W2S3O3 [C2/m, no. 12] by DFT-PBEsol (remark: doubtful: the cell and its end members may not have kept one structure) -> energy of mixing ΔE_mix (reference states: WO3 and WS3, both in space group P4/nmm) 36.72 meV/atom